First-principles data

When Si substituting for Hf complexed with Sr substituting for Hf in m-HfO2 (q = -2, point group C1) is calculated with HSE06 at r2SCAN's lattice, the mean distance from Si to 3 O neighbours (for the defect's Si) is 1.645 Å.